At the G0W0@ωB97X-D3(BJ)//ωB97X-D3(BJ) level, gaseous Ir(acac)(C2H4) (name: (acetylacetonato)(ethylene)iridium) (remark: not checked against measurements) shows a binding energy of occupied level 7 (counted from the highest, with levels of like energy grouped) of 11.2 eV, a binding energy of occupied level 8 (counted from the highest, with levels of like energy grouped) of 11.8 eV, a binding energy of occupied level 9 (counted from the highest, with levels of like energy grouped) of 12.3 eV, a binding energy of occupied level 10 (counted from the highest, with levels of like energy grouped) of 12.9 eV, a binding energy of occupied level 11 (counted from the highest, with levels of like energy grouped) of 13.4 eV and a binding energy of occupied level 12 (counted from the highest, with levels of like energy grouped) of 13.9 eV.
At the G0W0@ωB97X-D3(BJ)//ωB97X-D3(BJ) level, gaseous RhOCl2 (name: dichlorooxorhodium) (remark: not checked against measurements) shows a binding energy of occupied level 7 (counted from the highest, with levels of like energy grouped) of 12.4 eV, a binding energy of occupied level 8 (counted from the highest, with levels of like energy grouped) of 12.7 eV, a binding energy of occupied level 9 (counted from the highest, with levels of like energy grouped) of 13.0 eV, a binding energy of occupied level 10 (counted from the highest, with levels of like energy grouped) of 13.3 eV, a binding energy of occupied level 11 (counted from the highest, with levels of like energy grouped) of 13.6 eV and a binding energy of occupied level 12 (counted from the highest, with levels of like energy grouped) of 14.5 eV.
At the G0W0@ωB97X-D3(BJ)//ωB97X-D3(BJ) level, gaseous BF3(NCMe) (name: (acetonitrile)trifluoroboron) shows a binding energy of occupied level 7 (counted from the highest, with levels of like energy grouped) of 17.7 eV, a binding energy of occupied level 8 (counted from the highest, with levels of like energy grouped) of 18.0 eV, a binding energy of occupied level 9 (counted from the highest, with levels of like energy grouped) of 18.8 eV and a binding energy of occupied level 10 (counted from the highest, with levels of like energy grouped) of 20.0 eV.
At the G0W0@ωB97X-D3(BJ)//ωB97X-D3(BJ) level, gaseous BCl2(Me-amd) (name: dichloro(N,N'-dimethylacetamidinato)borane) shows a binding energy of occupied level 7 (counted from the highest, with levels of like energy grouped) of 13.3 eV, a binding energy of occupied level 8 (counted from the highest, with levels of like energy grouped) of 13.7 eV, a binding energy of occupied level 9 (counted from the highest, with levels of like energy grouped) of 14.8 eV, a binding energy of occupied level 10 (counted from the highest, with levels of like energy grouped) of 15.0 eV, a binding energy of occupied level 11 (counted from the highest, with levels of like energy grouped) of 15.4 eV and a binding energy of occupied level 12 (counted from the highest, with levels of like energy grouped) of 15.7 eV.
According to G0W0@ωB97X-D3(BJ)//ωB97X-D3(BJ), gaseous SnCp (name: (cyclopentadienyl)tin) (remark: not checked against measurements) has a binding energy of occupied level 7 (counted from the highest, with levels of like energy grouped) of 13.6 eV, a binding energy of occupied level 8 (counted from the highest, with levels of like energy grouped) of 14.6 eV, a binding energy of occupied level 9 (counted from the highest, with levels of like energy grouped) of 15.0 eV, a binding energy of occupied level 10 (counted from the highest, with levels of like energy grouped) of 17.4 eV, a binding energy of occupied level 11 (counted from the highest, with levels of like energy grouped) of 17.9 eV and a binding energy of occupied level 12 (counted from the highest, with levels of like energy grouped) of 22.4 eV.
At the G0W0@ωB97X-D3(BJ)//ωB97X-D3(BJ) level, gaseous ZrCl2(NH2)2 (name: diamidodichlorozirconium) (remark: not checked against measurements) shows a binding energy of occupied level 7 (counted from the highest, with levels of like energy grouped) of 16.7 eV, a binding energy of occupied level 8 (counted from the highest, with levels of like energy grouped) of 24.0 eV, a binding energy of occupied level 9 (counted from the highest, with levels of like energy grouped) of 26.3 eV and a binding energy of occupied level 10 (counted from the highest, with levels of like energy grouped) of 37.7 eV.
At the G0W0@ωB97X-D3(BJ)//ωB97X-D3(BJ) level, gaseous GeMeF3 (name: trifluoro(methyl)germane) shows a binding energy of occupied level 7 (counted from the highest, with levels of like energy grouped) of 19.8 eV.
According to G0W0@ωB97X-D3(BJ)//ωB97X-D3(BJ), gaseous AlMe2(NMe3) (name: dimethyl(trimethylamine)aluminium) (remark: not checked against measurements) has a binding energy of occupied level 7 (counted from the highest, with levels of like energy grouped) of 12.7 eV, a binding energy of occupied level 8 (counted from the highest, with levels of like energy grouped) of 13.0 eV, a binding energy of occupied level 9 (counted from the highest, with levels of like energy grouped) of 13.2 eV, a binding energy of occupied level 10 (counted from the highest, with levels of like energy grouped) of 13.9 eV, a binding energy of occupied level 11 (counted from the highest, with levels of like energy grouped) of 14.2 eV and a binding energy of occupied level 12 (counted from the highest, with levels of like energy grouped) of 15.1 eV.
According to G0W0@ωB97X-D3(BJ)//ωB97X-D3(BJ), gaseous YCl3(CO) (name: carbonyltrichloroyttrium) (remark: not checked against measurements) has a binding energy of occupied level 7 (counted from the highest, with levels of like energy grouped) of 21.5 eV, a binding energy of occupied level 8 (counted from the highest, with levels of like energy grouped) of 23.8 eV, a binding energy of occupied level 9 (counted from the highest, with levels of like energy grouped) of 24.1 eV, a binding energy of occupied level 10 (counted from the highest, with levels of like energy grouped) of 33.8 eV and a binding energy of occupied level 11 (counted from the highest, with levels of like energy grouped) of 37.6 eV.
According to G0W0@ωB97X-D3(BJ)//ωB97X-D3(BJ), gaseous VO(NH2)2 (name: diamidooxovanadium) (remark: not checked against measurements) has a binding energy of occupied level 7 (counted from the highest, with levels of like energy grouped) of 13.6 eV, a binding energy of occupied level 8 (counted from the highest, with levels of like energy grouped) of 13.9 eV, a binding energy of occupied level 9 (counted from the highest, with levels of like energy grouped) of 14.0 eV, a binding energy of occupied level 10 (counted from the highest, with levels of like energy grouped) of 16.6 eV, a binding energy of occupied level 11 (counted from the highest, with levels of like energy grouped) of 26.2 eV and a binding energy of occupied level 12 (counted from the highest, with levels of like energy grouped) of 27.4 eV.
At the G0W0@ωB97X-D3(BJ)//ωB97X-D3(BJ) level, gaseous MoOCl(OH) (name: chloro(hydroxo)oxomolybdenum) (remark: not checked against measurements) shows a binding energy of occupied level 7 (counted from the highest, with levels of like energy grouped) of 12.4 eV, a binding energy of occupied level 8 (counted from the highest, with levels of like energy grouped) of 12.7 eV, a binding energy of occupied level 9 (counted from the highest, with levels of like energy grouped) of 13.2 eV, a binding energy of occupied level 10 (counted from the highest, with levels of like energy grouped) of 13.3 eV, a binding energy of occupied level 11 (counted from the highest, with levels of like energy grouped) of 13.9 eV and a binding energy of occupied level 12 (counted from the highest, with levels of like energy grouped) of 14.1 eV.
At the G0W0@ωB97X-D3(BJ)//ωB97X-D3(BJ) level, gaseous PCl2(OiPr) (name: dichloro(isopropoxy)phosphine) shows a binding energy of occupied level 7 (counted from the highest, with levels of like energy grouped) of 13.0 eV, a binding energy of occupied level 8 (counted from the highest, with levels of like energy grouped) of 13.4 eV, a binding energy of occupied level 9 (counted from the highest, with levels of like energy grouped) of 14.3 eV, a binding energy of occupied level 10 (counted from the highest, with levels of like energy grouped) of 14.5 eV, a binding energy of occupied level 11 (counted from the highest, with levels of like energy grouped) of 14.6 eV and a binding energy of occupied level 12 (counted from the highest, with levels of like energy grouped) of 15.9 eV.
At the G0W0@ωB97X-D3(BJ)//ωB97X-D3(BJ) level, gaseous NbPhCl4 (name: tetrachloro(phenyl)niobium) (remark: not checked against measurements) shows a binding energy of occupied level 7 (counted from the highest, with levels of like energy grouped) of 12.3 eV, a binding energy of occupied level 8 (counted from the highest, with levels of like energy grouped) of 12.7 eV, a binding energy of occupied level 9 (counted from the highest, with levels of like energy grouped) of 12.9 eV, a binding energy of occupied level 10 (counted from the highest, with levels of like energy grouped) of 13.5 eV, a binding energy of occupied level 11 (counted from the highest, with levels of like energy grouped) of 13.5 eV and a binding energy of occupied level 12 (counted from the highest, with levels of like energy grouped) of 13.5 eV.
At the G0W0@ωB97X-D3(BJ)//ωB97X-D3(BJ) level, gaseous ZrBr4 (name: zirconium tetrabromide) (remark: not checked against measurements) shows a binding energy of occupied level 7 (counted from the highest, with levels of like energy grouped) of 38.7 eV.
At the G0W0@ωB97X-D3(BJ)//ωB97X-D3(BJ) level, gaseous Mn(MeCp)(CO) (name: carbonyl(methylcyclopentadienyl)manganese) (remark: not checked against measurements) shows a binding energy of occupied level 7 (counted from the highest, with levels of like energy grouped) of 10.0 eV, a binding energy of occupied level 8 (counted from the highest, with levels of like energy grouped) of 10.5 eV, a binding energy of occupied level 9 (counted from the highest, with levels of like energy grouped) of 10.8 eV, a binding energy of occupied level 10 (counted from the highest, with levels of like energy grouped) of 12.5 eV, a binding energy of occupied level 11 (counted from the highest, with levels of like energy grouped) of 12.8 eV and a binding energy of occupied level 12 (counted from the highest, with levels of like energy grouped) of 13.0 eV.
According to G0W0@ωB97X-D3(BJ)//ωB97X-D3(BJ), gaseous Sn(OMe) (name: methoxotin) (remark: not checked against measurements) has a binding energy of occupied level 7 (counted from the highest, with levels of like energy grouped) of 15.2 eV, a binding energy of occupied level 8 (counted from the highest, with levels of like energy grouped) of 16.1 eV, a binding energy of occupied level 9 (counted from the highest, with levels of like energy grouped) of 21.8 eV and a binding energy of occupied level 10 (counted from the highest, with levels of like energy grouped) of 29.9 eV.
According to G0W0@ωB97X-D3(BJ)//ωB97X-D3(BJ), gaseous IrCl(PF3) (name: chloro(trifluorophosphine)iridium) (remark: not checked against measurements) has a binding energy of occupied level 7 (counted from the highest, with levels of like energy grouped) of 11.9 eV, a binding energy of occupied level 8 (counted from the highest, with levels of like energy grouped) of 12.0 eV, a binding energy of occupied level 9 (counted from the highest, with levels of like energy grouped) of 12.4 eV, a binding energy of occupied level 10 (counted from the highest, with levels of like energy grouped) of 15.3 eV, a binding energy of occupied level 11 (counted from the highest, with levels of like energy grouped) of 16.5 eV and a binding energy of occupied level 12 (counted from the highest, with levels of like energy grouped) of 16.9 eV.
According to G0W0@ωB97X-D3(BJ)//ωB97X-D3(BJ), gaseous FeF2 (name: iron difluoride) (remark: not checked against measurements) has a binding energy of occupied level 7 (counted from the highest, with levels of like energy grouped) of 14.5 eV, a binding energy of occupied level 8 (counted from the highest, with levels of like energy grouped) of 14.8 eV, a binding energy of occupied level 9 (counted from the highest, with levels of like energy grouped) of 16.0 eV, a binding energy of occupied level 10 (counted from the highest, with levels of like energy grouped) of 16.3 eV, a binding energy of occupied level 11 (counted from the highest, with levels of like energy grouped) of 17.1 eV and a binding energy of occupied level 12 (counted from the highest, with levels of like energy grouped) of 35.5 eV.
According to G0W0@ωB97X-D3(BJ)//ωB97X-D3(BJ), gaseous HfCl3(NHMe) (name: trichloro(methylamido)hafnium) (remark: not checked against measurements) has a binding energy of occupied level 7 (counted from the highest, with levels of like energy grouped) of 13.1 eV, a binding energy of occupied level 8 (counted from the highest, with levels of like energy grouped) of 13.6 eV, a binding energy of occupied level 9 (counted from the highest, with levels of like energy grouped) of 15.1 eV, a binding energy of occupied level 10 (counted from the highest, with levels of like energy grouped) of 15.6 eV, a binding energy of occupied level 11 (counted from the highest, with levels of like energy grouped) of 16.9 eV and a binding energy of occupied level 12 (counted from the highest, with levels of like energy grouped) of 22.2 eV.
At the G0W0@ωB97X-D3(BJ)//ωB97X-D3(BJ) level, gaseous BMe(OH)2 (name: dihydroxy(methyl)borane) shows a binding energy of occupied level 7 (counted from the highest, with levels of like energy grouped) of 15.4 eV, a binding energy of occupied level 8 (counted from the highest, with levels of like energy grouped) of 18.4 eV and a binding energy of occupied level 9 (counted from the highest, with levels of like energy grouped) of 19.3 eV.